Calculated properties

formula; space group; theory; remark; bulk modulus B [GPa]
tetragonal MnRh2Al3; P4/mmm, No. 123; r2SCAN; doubtful; 153
AgCuIn2Te3S; Cm; PET-MAD-S 1.6 (machine-learned potential); -; 48
monoclinic Ag2Au2Sn; Cm, No. 8; HSE06; -; 92
orthorhombic SrCaAuN; Cmcm, No. 63; PBEsol; -; 59
monoclinic NbV3N5; Cm, No. 8; PET-MAD-S 1.6 (machine-learned potential); -; 160
tetragonal PtNi3Ge2; P4mm, No. 99; HSE06; -; 194
LaTi2Ga4; I4/mmm; PET-MAD-S 1.6 (machine-learned potential); -; 80
monoclinic LaY3Si4; Cm, No. 8; PBEsol; -; 85
GdPd2GaSi2; Cmmm; PBEsol; -; 135
orthorhombic Ru4Co3Au2; Fmm2, No. 42; MACE-MPA-0 (machine-learned potential); not the ground state; 197
PtAgBi2; P-3m1; PBEsol; -; 87
hexagonal Ti2VS3; P6_322, No. 182; PET-OMat-S (machine-learned potential); -; 128
monoclinic CoCu4Al5; C2/m, No. 12; PBEsol; -; 134
monoclinic Ba2GeTe4; P2_1/m, No. 11; r2SCAN; -; 24
cubic ZrAuNi4; F-43m, No. 216; SevenNet-0 (machine-learned potential); -; 183
tetragonal CaIrAlGa5; P4mm, No. 99; SevenNet-0 (machine-learned potential); -; 71
HfTiZr2O2; Pm; r2SCAN; -; 178
Nb7Ir6; R-3m; PET-OMAD-S (machine-learned potential); -; 246
monoclinic Cu2Al2SeTe3; Cm, No. 8; MACE-MPA-0 (machine-learned potential); -; 49
rhombohedral In4BiSb3S8; R-3m, No. 166; MACE-MPA-0 (machine-learned potential); -; 60
monoclinic SrGeV2O8; C2/m, No. 12; PET-OMat-S (machine-learned potential); -; 61
monoclinic Y2Ag2Mg3; C2/m, No. 12; PET-MAD-S 1.6 (machine-learned potential); -; 52
orthorhombic ScZr2In3; Cmmm, No. 65; PBEsol; -; 93
tetragonal Zr4Al; I4/m, No. 87; EAM (force field); -; 86